Task: estimate the PBEsol result for Sc2IrO6 (001) (P4_2/mnm) (t_film = 18.7 Å).
Answer: surface energy σ 1.46 J m-2

Task: estimate the HSE06 result for the (010) surface of ScPtGaAl (Cmc21) (9.7 Å film) (remark: doubtful: it includes the strain energy of another functional's geometry).
Answer: surface energy σ 1.58 J m-2

Q: What does N12 give for Pt2Ni (100) (I4/mmm) (t_film = 4.1 Å) (remark: doubtful: it includes the strain energy of another functional's geometry)?
A: The surface energy σ is 2.21 J m-2.

Task: estimate the N12 result for NbMo4 (010) (Fmmm) (t_film = 9.0 Å) (remark: doubtful: it includes the strain energy of another functional's geometry).
Answer: surface energy σ 2.97 J m-2

Q: What does PET-OMat-S (machine-learned potential) give for the (311) surface of AuIn2 (Fm-3m) (5.9 Å film)?
A: The surface energy σ is 0.62 J m-2.

Q: What does HSEsol give for Hf4InSn (101) (P4/mcc) (t_film = 6.5 Å) (remark: doubtful: it includes the strain energy of another functional's geometry)?
A: The surface energy σ is 1.77 J m-2.

Task: estimate the r²SCAN result for VAu8 (001) (I4/mmm) (t_film = 8.0 Å) (remark: not the ground state).
Answer: surface energy σ 1.16 J m-2

Q: What does r²SCAN give for Au2AgZn (110) (P4/mmm) (t_film = 6.3 Å)?
A: The surface energy σ is 0.96 J m-2.

Q: What does PET-OMat-S (machine-learned potential) give for Sr4Sb2N (100) (I4/mmm) (t_film = 10.0 Å)?
A: The surface energy σ is 0.56 J m-2.

Task: estimate the AM05 result for KAuS3 (001) (C2/c) (t_film = 13.8 Å) (remark: doubtful: it includes the strain energy of another functional's geometry).
Answer: surface energy σ 0.08 J m-2

Q: What does r²SCAN give for the (100) surface of Cd2HgS2Te (I-4m2) (6.5 Å film)?
A: The surface energy σ is 0.32 J m-2.

Task: estimate the r²SCAN+D3(BJ) result for the (100) surface of PdIn2 (I4/mcm) (13.1 Å film).
Answer: surface energy σ 1.15 J m-2

Task: estimate the PET-OMat-S+D3(BJ) (machine-learned potential) result for Ba5Sb4 (001) (Cmce) (t_film = 9.0 Å).
Answer: surface energy σ 0.51 J m-2

Task: estimate the PET-OMat-S (machine-learned potential) result for Pd5In2Ge (100) (Pbam) (t_film = 14.0 Å).
Answer: surface energy σ 0.86 J m-2

Task: estimate the HSE06 result for Cd3SSe2 (10-10) (P6_3mc) (t_film = 7.3 Å).
Answer: surface energy σ 0.29 J m-2

Task: estimate the SevenNet-0 (machine-learned potential) result for the (110) surface of Mn2FePdNi2 (P4mm) (7.7 Å film).
Answer: surface energy σ 1.31 J m-2

Q: What does r²SCAN give for Rh2In5 (110) (C2/m) (t_film = 11.1 Å)?
A: The surface energy σ is 1.06 J m-2.

Task: estimate the PBEsol result for ordered AlAs0.25Sb0.75 (11-20) (P3m1) (t_film = 10.6 Å).
Answer: surface energy σ 0.54 J m-2

Task: estimate the HSE06 result for CoAuCuSn3 (10-10) (P-3m1) (t_film = 7.0 Å) (remark: doubtful: it includes the strain energy of another functional's geometry).
Answer: surface energy σ 0.95 J m-2

Task: estimate the MACE-MPA-0 (machine-learned potential) result for PdAuIn2 (110) (Fm-3m) (t_film = 7.0 Å).
Answer: surface energy σ 0.42 J m-2

Q: What does HSE06 give for HfIrAl2 (010) (Cmcm) (t_film = 9.6 Å) (remark: doubtful: it includes the strain energy of another functional's geometry)?
A: The surface energy σ is 2.03 J m-2.

Task: estimate the SCAN+rVV10 result for Sb3Te2 (11-20) (R-3m) (t_film = 10.5 Å) (remark: doubtful: it includes the strain energy of another functional's geometry).
Answer: surface energy σ 0.56 J m-2

Q: What does r²SCAN give for La2Ni2Ga (100) (P4/mbm) (t_film = 7.2 Å)?
A: The surface energy σ is 1.14 J m-2.

Task: estimate the r²SCAN result for ScFeIrRh (110) (F-43m) (t_film = 6.5 Å).
Answer: surface energy σ 1.88 J m-2